{"formula": "ordered Hf₀.₅Ti₀.₅O₂", "sg": "Pc", "case": "neutral H interstitial (Hᵢ), 24-atom supercell, elemental reference states", "xc": "DFT (PBEsol)", "formation enthalpy [eV]": 0.96}
{"formula": "GaAs", "sg": "R-3m", "case": "neutral As self-interstitial (Asᵢ), 28 atoms per supercell", "xc": "r2SCAN meta-GGA", "maximum host-atom displacement Δr_max [Å]": 1.321}
{"formula": "MoSeTe", "sg": "P6₃mc", "case": "nanosheet, 1L nanosheet", "xc": "DFT-LDA", "remark": "doubtful: it includes the strain energy of another functional's geometry", "ΔEf [eV atom⁻¹]": -0.44}
{"formula": "Al₂CS", "sg": "R3m", "case": "(11-20)-oriented surface, 10.4 Å thin film", "xc": "DFT (PBE)", "E_vac − E_VBM [eV]": 4.77}
{"formula": "CoPdNi", "sg": "P3m1", "case": "Ag substituting for Ni, 11.1% Ag", "xc": "DFT (PBEsol)", "DOS within ~0.4 eV of EF [states/eV per atom]": 1.195, "spin polarization near the Fermi level [%]": -67.70, "cell spin magnetic moment [Bohr magnetons]": 24.25, "maximum atom-resolved spin moment [Bohr magnetons]": 1.834}
{"formula": "NiRu", "sg": "R-3m", "case": "(11-20)-oriented surface, 7.8 Å thin film", "xc": "CHGNet 0.3.0 (machine-learned potential)", "surface energy σ [J/m2]": 1.81}
{"formula": "wurtzite AlAs", "sg": "P63mc", "case": "(10-10) surface, 3.5 Å film", "xc": "HSE06 hybrid DFT", "computed Eg (direct) [eV]": 3.349, "expt.": "bulk AlAs (F-43m): smallest direct gap = 3.1 eV"}
{"formula": "ordered Mg₀.₅Zn₀.₅Cl₂", "sg": "P2/m", "case": "nanosheet, 2 ML", "xc": "HSE06@PBE", "E_vac − E_VBM [eV]": 8.95}
{"formula": "MgSiN₂", "sg": "P3m1", "case": "(11-20)-oriented surface, 9.3 Å thin film", "xc": "HSE06@PBE", "CBM depth below vacuum [eV]": 2.66}
{"formula": "Rh₂ZnO₄ spinel", "xc": "r2SCAN meta-GGA", "cell parameter a [Å]": 8.533, "mass per unit volume [g/cm³]": 7.165, "mean distance to the closest neighbouring atom [Å]": 2.011, "mean separation ⟨d⟩ between zinc and its 4 closest neighbors [Å]": 1.994, "expt.": "a = 8.54 Å (spinel)"}
{"formula": "ordered W₀.₈Mo₀.₂", "sg": "Fmmm", "xc": "DFT (PBE)", "DOS within ~0.2 eV of EF [states/eV per atom]": 0.468}
{"formula": "NaBi4O6I", "sg": "P6/mmm", "xc": "DFT (PBEsol)", "me* [mₑ]": 0.32}
{"formula": "hexagonal Y₂O₂S", "sg": "P-3m1", "case": "(11-20)-oriented surface, 7.5 Å thin film", "xc": "HSE06@PBE", "computed bandgap energy [eV]": 3.76, "expt.": "bulk Y2O2S (P-3m1): band gap = 4.7 eV"}
{"formula": "TaSiC2", "sg": "P63mc", "case": "(10-10) surface, 5.6 Å film", "xc": "DFT (PBE)", "surface energy σ [J/m2]": 1.64}
{"formula": "InCr₂", "sg": "I4/mmm", "case": "(110)-oriented surface, 6.4 Å thin film", "xc": "DFT (PBEsol)", "work function Φ [eV]": 4.68}
{"formula": "Sn₄Ge₂PbSi", "sg": "Pm", "xc": "r2SCAN+rVV10", "remark": "doubtful: it includes the strain energy of another functional's geometry", "ΔH_mix relative to Sn₂GeSi (P3m1) and Sn₂GePb (P3m1) [meV atom⁻¹]": -6.022}